Simulation summary

| Formula | Space group | Case | Theory | Result | experimental value |
|---|---|---|---|---|---|
| N2S3O2 | C2/c | at 8 GPa | SCAN+rVV10 | computed bandgap energy 1.1 eV | - |
| Au3Ba | R-3m | - | DFT-PBEsol | ab-plane ρ × λ 15.13 10⁻¹⁶ Ω m²; c-axis resistivity–mean free path product 85.98 10⁻¹⁶ Ω m²; ν (Hill average) 0.349; longitudinal wave speed cL in a polycrystal 2.724 km/s; isotropic aggregate VS 1.311 km/s; Debye temperature from elastic constants 149.3 K | - |
| RuW3 | Immm | - | MS-PBEl | electronic DOS in a window of about ±0.2 eV centered on the Fermi energy 0.788 states/eV per atom; average vF 4.455 10⁵ m/s | - |
| zinc-blende GaN | F-43m | +2.4% biaxial strain in the (110) plane, other dimensions held | hybrid DFT (HSE06) | computed bandgap energy 2.6 eV | unstrained GaN (zincblende, F-43m): band gap = 3.3 eV (0 K, direct) |